At the DD-RSH-CAM level, Cr incorporated on the Si sublattice (Cr_Si) in β-silicon nitride (remark: this method missed its lab check on levels) shows a luminescence band width at 300 K for capture of an electron by the defect with charge 0 of 0.81 eV.
At the DD-RSH-CAM level, Co incorporated on the Hf sublattice (Co_Hf) in monoclinic hafnium oxide (remark: this method missed its lab check on levels) shows a luminescence band width at 300 K for capture of an electron by the defect with charge -1 of 0.75 eV.